Task: estimate the r2SCAN+U result for Co₈O₂(TeO₆)(AsO₄)₂ (space group P2₁/c, monoclinic).
Answer: mean Bader effective charge Q_B of Co 1.42 e, mean Bader effective charge Q_B of As 2.83 e, mean Bader effective charge Q_B of Te 3.39 e and mean Bader effective charge Q_B of O -1.27 e

Task: estimate the DFT-r2SCAN result for Gd₂CI (space group P6₃/mmc, hexagonal).
Answer: mean Bader effective charge Q_B of Gd 1.52 e, mean Bader effective charge Q_B of C -2.21 e and mean Bader effective charge Q_B of I -0.83 e

Task: estimate the DFT-r2SCAN result for Ca₃LaAl₈ (space group P3m1, trigonal).
Answer: mean Bader effective charge Q_B of Ca 1.27 e, mean Bader effective charge Q_B of La 1.07 e and mean Bader effective charge Q_B of Al -0.61 e

Q: What does DFT-r2SCAN give for Ni2Cu3Ga (space group Cmcm)?
A: The mean Bader effective charge Q_B of Ni is -0.16 e, the mean Bader effective charge Q_B of Cu is 0.01 e and the mean Bader effective charge Q_B of Ga is 0.30 e.

Q: What does DFT-r2SCAN give for YbCmS₃ (space group Cmcm, orthorhombic)?
A: The mean Bader effective charge Q_B of Yb is 1.84 e, the average Bader charge of Cm is 1.88 e and the mean Bader effective charge Q_B of S is -1.24 e.

Task: estimate the r2SCAN+rVV10 result for Tl₃Mn₂PaTe₆ (space group C2/m, monoclinic).
Answer: mean Bader effective charge Q_B of Tl 0.46 e, mean Bader effective charge Q_B of Mn 1.02 e, mean Bader effective charge Q_B of Pa 1.89 e and mean Bader effective charge Q_B of Te -0.88 e

Task: estimate the DFT-r2SCAN result for ZnSnF4 (space group C2/c).
Answer: mean Bader effective charge Q_B of Zn 1.51 e, mean Bader effective charge Q_B of Sn 1.67 e and mean Bader effective charge Q_B of F -0.80 e

Q: What does DFT-r2SCAN give for Sc8Ru2Al (space group Imm2)?
A: The mean Bader effective charge Q_B of Sc is 1.26 e, the mean Bader effective charge Q_B of Ru is -3.69 e and the mean Bader effective charge Q_B of Al is -2.67 e.

Task: estimate the DFT-r2SCAN result for Ba(OH)₂ (space group P2₁/c, monoclinic).
Answer: mean Bader effective charge Q_B of Ba 1.62 e, mean Bader effective charge Q_B of O -1.36 e and mean Bader effective charge Q_B of H 0.55 e

Q: What does DFT-r2SCAN give for CaIrGaAl (space group C2/m)?
A: The mean Bader effective charge Q_B of Ca is 1.39 e, the mean Bader effective charge Q_B of Ir is -2.90 e, the mean Bader effective charge Q_B of Ga is 0.02 e and the mean Bader effective charge Q_B of Al is 1.48 e.

Q: What does r2SCAN+rVV10 give for Cs2MgCd2Se4 (space group C2/m)?
A: The mean Bader effective charge Q_B of Cs is 0.78 e, the mean Bader effective charge Q_B of Mg is 1.67 e, the mean Bader effective charge Q_B of Cd is 0.72 e and the mean Bader effective charge Q_B of Se is -1.17 e.

Task: estimate the DFT-r2SCAN result for La₈Au₂Zn (space group C2/m, monoclinic).
Answer: mean Bader effective charge Q_B of La 0.74 e, mean Bader effective charge Q_B of Au -2.11 e and mean Bader effective charge Q_B of Zn -1.66 e